In$_3$Al$_5$Sb$_7$As (R3m) by PET-MAD-S 1.6+D3(BJ) (machine-learned potential) (remark: without LO-TO splitting) => highest Γ-point phonon frequency 356 cm⁻¹
Ga$_2$Si$_2$O$_7$ (C2/m), at the lattice parameters of In$_2$Si$_2$O$_7$ by PBEsol (remark: without LO-TO splitting) => highest Γ-point phonon frequency 1093 cm⁻¹
Pb$_3$SSe$_2$ (P$\bar{3}$m1), biaxial ε$_∥$ = +0.75%, (0001) plane by PET-MAD-S 1.6 (machine-learned potential) (remark: without LO-TO splitting) => highest Γ-point phonon frequency 194 cm⁻¹
Sn$_3$Cd$_3$Se$_5$Te (P3m1) by MACE-MPA-0 (machine-learned potential) (remark: without LO-TO splitting) => highest Γ-point phonon frequency 146 cm⁻¹
BaNiIrSi$_2$ (I$\bar{4}$m2) by PBEsol (remark: without LO-TO splitting) => highest Γ-point phonon frequency 400 cm⁻¹
Ni$_2$Ge$_3$ (C2/c) by PET-OMat-S (machine-learned potential) (remark: without LO-TO splitting) => highest Γ-point phonon frequency 282 cm⁻¹
Cu$_5$AgSe (P4/mmm) by PBEsol (remark: without LO-TO splitting) => highest Γ-point phonon frequency 222 cm⁻¹
InAl$_2$BSb$_4$ (P$\bar{4}$m2) by PET-OMat-S (machine-learned potential) (remark: without LO-TO splitting) => highest Γ-point phonon frequency 465 cm⁻¹
B$_8$N$_2$AsP$_3$Sb$_2$ (C2) by SevenNet-0 (machine-learned potential) (remark: without LO-TO splitting) => highest Γ-point phonon frequency 721 cm⁻¹
HgCd$_7$S$_6$Se$_2$ (P3m1) by PET-OMat-S (machine-learned potential) (remark: without LO-TO splitting) => highest Γ-point phonon frequency 279 cm⁻¹
Cr3Ir13 (Amm2) by PET-OMat-S (machine-learned potential) (remark: without LO-TO splitting) => highest Γ-point phonon frequency 232 cm⁻¹
SrNi$_2$Sn$_2$ (I4/mmm) by PBEsol (remark: without LO-TO splitting) => highest Γ-point phonon frequency 230 cm⁻¹